DFT results

At the r²SCAN level, Pd diffusion via vacancies in titanium nitride (TiN) in Fm-3m, #225 (occupying the N lattice site, associated with a missing N atom) (remark: not checked against measurements; activation energies built on it missed their lab check) shows a migration energy for three-dimensional diffusion of 3.61 eV and a highest saddle-point energy for solute jumps, relative to the most stable solute–vacancy pair of 1.66 eV.